Computed values

Crystal; Space group; Case; Functional; Remark; Mean electron effective mass [m_e]
Sc2AlGaO6; R-3; at 15 GPa; DFT-PBEsol; -; 2.58
GaAlO3; R3c, rhombohedral; ε_[0001] = +1%, uniaxial; DFT (LDA); -; 0.35
ordered Mg0.8Cd0.2Se; R3m, rhombohedral; -; DFT-r2SCAN; -; 0.20
AlGa2YN4; P3m1, trigonal; -; DFT-r2SCAN; -; 0.24
SnZnCdO4; Pmma, orthorhombic; ε_[001] = +3%, uniaxial; DFT-PBEsol; -; 0.14
Ga2ScB3N6; Cm, monoclinic; -; DFT-PBEsol; doubtful; 0.82
ZrSi2O6; C222, orthorhombic; 6 GPa; LAK; -; 0.57
ordered Hf0.25Ti0.75O2; C2/m, monoclinic; [001]–[010] shear strain: +1.2%; DFT-PBE; doubtful; 0.97
ZrSiC2; P3m1, trigonal; -1.6% (0001) biaxial strain; DFT-PBEsol; -; 0.64
HfGeO4; P-4m2, tetragonal; -; DFT-r2SCAN; -; 0.27
2H-WS2; P63/mmc; +3% biaxial strain in the (0001) plane; optB88-vdW; -; 0.45
WTiO5; I4mm, tetragonal; -; DFT-PBEsol; doubtful; 0.37
ordered Ga1.5Al0.5O3; Cm, monoclinic; -0.5% (010) biaxial strain; revPBE; -; 0.27
AlTlH4; C2/c, monoclinic; -; WC; -; 0.51
TaScLa2O7; Cmmm, orthorhombic; -; DFT-PBE; doubtful; 1.94
Li4PCl; R-3m, rhombohedral; -; DFT (LDA); -; 0.31